Within MACE-MPA-0 (machine-learned potential), Ir₂₁B₆Sn₂ in Fm3̄m is found to have a volume of 13.1 Å³/atom.